1. Ga1 In1 O4 Zn1 (space group P2/m), Se incorporated on the O sublattice, Ga and Zn ordered in rows, charge +4, on the O site with 1 Ga at 1.94 Å and 3 In at 2.21 to 2.23 Å, atom: O with 1 Se at 1.78 Å, 1 Zn at 2.11 Å and 2 In at 2.32 to 2.40 Å, 1.8 Å from the defect: PBEsol ΔSCF on r2SCAN geometries (remark: such values missed their lab check) ΔEB(O 1s) relative to the same site in the perfect lattice 2.58 eV, O 1s binding energy minus its site-averaged value in the defect-free lattice 2.34 eV